DFT results

Compound  Case  Method  Remark  Result
bare Ru(0001) surface  surface Ru atom (bonded to 9 Ru, and to In of the adsorbate; level with the adsorbate-free surface's top heavy atom; one of 3 alike) beside the adsorbed product of the step InMe3 → InMe2* + Me*, at a coverage of 0.99/nm²  RPBE ΔSCF on r2SCAN+rVV10 geometries  its lab check passed, but had no case like this; the product may have lower forms  Ru 3d5/2 core-level binding energy relative to E_F (calibrated against one experimental peak) 279.66 eV; Ru 3d5/2 binding energy shift relative to the substrate peak -0.34 eV
pristine RuAl(110)  surface Ru atom (bonded to 6 Al and 4 Ru, and to Cl of the adsorbate; 0.1 Å above the adsorbate-free surface's top heavy atom) beside intact adsorbed PCl3, at a coverage of 1.00/nm²  r2SCAN ΔSCF on r2SCAN+rVV10 geometries  its lab check passed, but had no case like this; its calibration, in a metal, may not carry over; at best metastable, as a reacted form is lower  Ru 3d5/2 core-level binding energy relative to E_F (calibrated against one experimental peak) 278.77 eV